{"formula": "H diffusion along the Σ9 (221)[1-10] STGB in fcc Ir", "xc": "GGA-PBEsol", "remark": "the same calculation in r2SCAN missed its lab check", "ΔE_sub of H relative to the most stable H state there [eV]": 1.41, "relative energy of interstitial H, referenced to the most stable H state there [eV]": 0.00}